Simulation summary

r²SCAN+rVV10 predicts that orthorhombic Dy5CoSb2 (No. 62) has a Sb 5p orbital occupancy per atom of 3.8 and a centre of gravity of the occupied Sb 5p states with respect to the Fermi energy of -3.16 eV. r²SCAN+U gives monoclinic NaCa3Mg3FeSi8O24 (No. 3) a ΔH_f of -3.13 eV per atom. r²SCAN gives monoclinic Sc4GaSe2S (No. 10) a scandium 3d density of states at the Fermi energy per eV per scandium atom of 0.64, a gallium 4s density of states at the Fermi energy per eV per gallium atom of 0.003, a gallium 4p density of states at the Fermi energy per eV per gallium atom of 0.32, a selenium 4p density of states at the Fermi energy per eV per selenium atom of 0.067 and a sulfur 3p density of states at the Fermi energy per eV per sulfur atom of 0.041. r²SCAN gives orthorhombic V3Mo2B6 (No. 65) a ρλ figure of merit along the worst transport axis of 13.6 ×10⁻¹⁶ Ω m². r²SCAN gives trigonal Ba3Rh2H12 (No. 164) a CBM effective mass of 1.00 m₀. r²SCAN predicts that SmCrGe3 (P63/mmc) has a DOS(E_F) of 0.23 per eV per atom. r²SCAN gives tetragonal NdCo2B2 (No. 139) a reflectance at 450 nm of 41 %, a reflectance at 550 nm of 50 %, a reflectance at 633 nm of 53 % and a reflectance at 650 nm of 53 %. r²SCAN predicts that tetragonal Sc10C3Sb4 (No. 139) has a calculated VBM–CBM gap of 0.00 eV. r²SCAN predicts that monoclinic strontium carbonate (No. 12) has a calculated VBM–CBM gap of 4.95 eV. r²SCAN+rVV10 gives orthorhombic phosphorus trichloride (No. 62) a calculated smallest direct band-gap energy E_g,dir of 4.06 eV. r²SCAN predicts that orthorhombic CaNiAs2 (No. 63) has a ⟨q_Bader⟩(Ca) of 1.43 e, a ⟨q_Bader⟩(Ni) of -0.10 e and a ⟨q_Bader⟩(As) of -0.67 e. r²SCAN predicts that monoclinic CsRb3Bi2O5 (No. 8) has a cell volume per atom of 25.6 Å³ per atom. r²SCAN+rVV10 gives Sr6TeSe3S2 (C2/m) a cell volume per atom of 30.4 Å³ per atom. r²SCAN predicts that orthorhombic Ag7AuF12 (No. 71) has a ΔH_f of -1.20 eV per atom. r²SCAN+rVV10 gives rhombohedral Sr2PdCu (No. 160) a bulk modulus K of 28 GPa. r²SCAN gives orthorhombic Ba3InGaGe2 (No. 44) an interband ε_2 at 0.5 eV of 6.8, an interband ε_2 at 0.75 eV of 7.2, an interband ε_2 at 1 eV of 13, an interband ε_2 at 1.25 eV of 12, an interband ε_2 at 1.5 eV of 12 and an interband ε_2 at 2 eV of 15.